Calculated properties

Crystal	Case	Theory	Remark	Isotropic HFCC of ⁶⁷Zn [MHz]	⁶⁷Zn hyperfine principal value (smallest in magnitude) [MHz]	Intermediate-magnitude principal value of the ⁶⁷Zn hyperfine tensor [MHz]	Largest-magnitude principal value of the ⁶⁷Zn hyperfine tensor [MHz]
amorphous ternary oxide containing gallium and zinc in a mole ratio of 1 to 5	Zn atom (neighbours O at 1.97, 1.99 and 2.03 Å; nearest metal Zn at 2.54 Å; 4.5 Å from the defect) with the most spin in its sphere at an O vacancy holding one H (charge 0; as H on metal; the missing O was bonded to 2 Ga and 1 Zn; nearest metals Ga at 1.9 Å, Ga at 2.1 Å, Zn at 2.5 Å, Zn at 2.8 Å and Zn at 2.8 Å)	DFT (r2SCAN)	not checked against measurements; a learned potential made the glass; it may ionize in a larger cell; the isotropic part lacks core polarization; this form is never the stable one in HSE06	380	368	373	399